According to DFT-LDA, zirconium orthogermanate (Cmmm, No. 65) (remark: doubtful: it includes the strain energy of another functional's geometry) has a formation energy of -2.83 eV per atom.

At the rVV10 level, PdAu (C2/m, No. 12) shows a calculated band gap of 0.00 eV.

At the DFT (PBEsol) level, wolframite-type nickel tungsten oxide (-2% (001) biaxial strain) (remark: not the ground state) shows a net magnetic moment of 0.33 μB per atom.

At the r²SCAN+rVV10 level, Ba$_{2}$Zn$_{4}$AlGaPb$_{2}$ (Amm2, No. 38) (remark: doubtful) shows a density of states within about 0.2 eV of the Fermi level of 0.361 states/eV per atom.

At the hybrid DFT (HSE06) level, Ge$_{3}$Si$_{2}$ (R-3m, No. 166) shows a volume of 21.7 Å³ per atom.

According to DFT-LDA, LaPdMnGe$_{2}$ (I-4m2, No. 119) (+1% (110) biaxial strain) has a net magnetic moment of 0.74 μB per atom.

At the hybrid DFT (HSE06) level, Sc$_{2}$RuPt (P4/mmm, No. 123) (ε$_{biax}$ = +3% in the (100) plane, all other strains zero) shows a lowest optical phonon at the zone centre (negative if imaginary) of 115.6 cm⁻¹.

According to BLYP, Ni$_{2}$GeSb (P-6m2, No. 187) has a volume of 17.1 Å³ per atom.

At the MACE-MPA-0 (machine-learned potential) level, trisilver arsenide (Pmmn, No. 59) shows a volume of 18.4 Å³ per atom.

According to hybrid DFT (HSE06), Fe$_{2}$AlGaGe$_{2}$ (P4mm, No. 99) has a volume of 14.0 Å³ per atom.

According to hybrid DFT (HSE06), YPt2Al3 (P6/mmm) has a volume of 17.4 Å³ per atom.

At the PET-MAD-S 1.6 (machine-learned potential) level, LiThNTe (R-3m, No. 166) shows an elastic constant C44 of 36.00 GPa, a Poisson's ratio (Hill average) of 0.257, a longitudinal speed of sound in a polycrystal of 3.856 km/s, a transverse speed of sound in a polycrystal of 2.205 km/s and an elastic Debye temperature of 262.6 K.

At the DFT (r2SCAN) level, TiAg$_{2}$In (F-43m, No. 216) (constrained to the ZrAg$_{2}$In lattice) shows a mean distance to the nearest neighbour of 2.936 Å and a mean distance from the Ti site to its 8 nearest neighbours of 2.936 Å.

At the DFT (PBEsol) level, W$_{6}$PtAl (Pm-3, No. 200) (constrained to the Nb$_{6}$PtAl lattice) shows a density of states within about 0.2 eV of the Fermi level of 0.484 states/eV per atom.

At the PET-OMat-S (machine-learned potential) level, Ge$_{3}$SeTe$_{2}$ (C2/c, No. 15) shows a volume of 25.6 Å³ per atom.

According to r²SCAN+D4, Be$_{2}$Zn$_{2}$SeTe$_{3}$ (Cm, No. 8) has a mean electron effective mass of 0.22 electron masses.

At the hybrid DFT (HSE06) level, Tl2Ga2AlAs5 (I-4m2) shows a calculated smallest direct gap of 0.217 eV.

According to hybrid DFT (HSE06), wolframite-type scandium orthotantalate (P2/c, No. 13) has a calculated band gap of 5.83 eV.

According to PET-OMAD-S (machine-learned potential), B$_{2}$CTe (I-42d, No. 122) has a formation energy of 0.43 eV per atom.

According to PET-OMAD-S (machine-learned potential), ScInN2 (R-3m) has a bulk modulus of 178 GPa.

According to DFT (r2SCAN), Ti$_{2}$AlCu (P4/mmm, No. 123) (remark: doubtful: a missing or small moment may come from starting with too little spin, or none; without LO-TO splitting) has a highest zone-center phonon frequency of 368 cm⁻¹.

According to DFT (PBEsol), HfFeIrZn (F-43m) has a volume of 14.3 Å³ per atom.

At the hybrid DFT (HSE06) level, WN (Pm-3m) (-1% biaxial strain in the (001) plane) shows a density of states within about 0.2 eV of the Fermi level of 0.201 states/eV per atom, an energy relative to the unstrained cell of 7.288 meV/atom and a mean in-plane stress, positive in tension of -10.44 GPa.

According to rVV10, TeAsCl (P6$_{3}$mc, No. 186) (+2.4% strain along [1-100], no Poisson relaxation) has a lowest optical phonon at the zone centre (negative if imaginary) of 25.15 cm⁻¹.

According to DFT (r2SCAN), CdZn2HgSeTe3 (Cm) (+1% biaxial strain in the (001) plane) has a volume of 30.5 Å³ per atom.

According to optB88-vdW, MgNbPt$_{2}$ (P4/mmm, No. 123) has a density of states within about 0.2 eV of the Fermi level of 0.419 states/eV per atom.

According to r²SCAN+D3(BJ), CuCd$_{2}$As$_{2}$O$_{8}$ (P-1, No. 2) has a volume of 13.4 Å³ per atom.

According to hybrid DFT (HSE06), Cr$_{6}$Al$_{2}$GaC$_{3}$ (C2/m, No. 12) (remark: doubtful) has a formation energy of 0.09 eV per atom.

According to DFT-LDA, MgHgO$_{2}$ (R-3m, No. 166) has a formation energy of -1.83 eV per atom.

According to DFT-LDA, cubic diamond (carbon) ([110], [001] shear strain component = +3%) has an energy relative to the unstrained cell of 9.162 meV/atom and a shear stress of 17.58 GPa.

At the mBJ level, CaCdO$_{2}$ (R-3m, No. 166) shows a mean electron effective mass of 0.41 electron masses.

At the DFT (PBEsol) level, CdZn$_{4}$O$_{5}$ (R3m, No. 160) (ε$_{biax}$ = +3% in the (0001) plane, all other strains zero) shows an energy relative to the unstrained cell of 19.05 meV/atom and a mean in-plane stress, positive in tension of 7.639 GPa.